Simulation summary

Calculations on IrCuAl4 in R-3m with GGA-PBE yield a lattice constant a of 4.133 Å and a lattice constant c of 20.34 Å.